Simulation summary

| crystal | symmetry | method | result |
|---|---|---|---|
| Ag2Au3Ga2 | C2/m | r2SCAN meta-GGA | mean Bader charge (Ag) 0.13 e; mean Bader charge (Au) -0.45 e; mean Bader charge (Ga) 0.54 e |
| Na2NpHfN4 | P2/m | r2SCAN meta-GGA | energy above hull 0.0 meV/atom; cohesive energy 5.23 eV/atom; density 7.93 g/cm³; formation energy with spin-orbit coupling -1.260 eV/atom |
| Na3Li2NpO6 | C2/m | r²SCAN shifted to the HSE06 gap | onset of direct absorption at 1 per μm 3.22 eV; computed onset above band gap 0.07 eV; onset of direct absorption at 10 per μm 4.28 eV; direct absorption at 589 nm 0.00 per μm; efficiency of an ideal solar cell 0.5 μm thick by direct absorption 2.3 % |
| C14H10BrNS | P-1 | HSE06 hybrid DFT | computed least direct gap 4.23 eV; computed band gap with spin-orbit coupling 4.22 eV |
| Ca3ScMg4 | P4/mmm | r2SCAN meta-GGA | interband ε2 (3 eV) 7.2; interband ε2 (5 eV) 3.0 |
| Sc5Si2Te2 | Cmce | r2SCAN meta-GGA | formation energy -1.06 eV/atom |
| BaAg2SiTe2Se2 | C2 | r²SCAN+rVV10 | mean Bader basin volume (Ag) 23.0 Å³; mean Bader basin volume (Ba) 28.0 Å³; mean Bader basin volume (Si) 11.6 Å³; mean Bader basin volume (Te) 38.6 Å³; mean Bader basin volume (Se) 33.3 Å³ |
| Pt2Ag3Au4 | C2/m | r2SCAN meta-GGA | nearest neighbours (Pt–Au) 2.80 Å; nearest neighbours (Pt–Ag) 2.82 Å; nearest neighbours (Ag–Ag) 2.83 Å |
| NASICON-type NaSn2(PO4)3 | R-3c | HSE06 hybrid DFT | computed band gap 5.36 eV |
| Hf2TiIn | P4/mmm | r2SCAN meta-GGA | states at Fermi level with spin-orbit coupling 0.37 per eV per atom |
| K3BaCe2O6 | C2/m | r²SCAN+U | electrons per atom (filled shells, Ce 4f) 1.0; band centre from the Fermi level (filled shells, Ce 4f) -1.39 eV; electrons per atom (filled shells, O 2p) 5.0; band centre from the Fermi level (filled shells, O 2p) -3.26 eV |
| YAg | Pnma | r2SCAN meta-GGA | permittivity at 633 nm (ε1) -6.9; permittivity at 633 nm (ε2) 11 |
| Rb3DySc2Se6 | C2/m | r²SCAN+rVV10 | mean Bader basin volume (Rb) 27.4 Å³; mean Bader basin volume (Dy) 16.4 Å³; mean Bader basin volume (Sc) 11.1 Å³; mean Bader basin volume (Se) 36.0 Å³ |
| CuZn2F6 | Pnnm | r²SCAN+U | energy above hull 37 meV/atom; density 4.72 g/cm³ |
| ordered GdBeGe0.5Si0.5 | P-6m2 | r2SCAN meta-GGA | absorption of a small sphere in water (400 to 700 nm) 14 μm²/μm³; absorption of a small sphere in water (700 to 1350 nm) 3.8 μm²/μm³ |
| CsInH | R-3m | r²SCAN+rVV10 | mean Bader basin volume (Cs) 39.8 Å³; mean Bader basin volume (In) 33.8 Å³; mean Bader basin volume (H) 13.6 Å³ |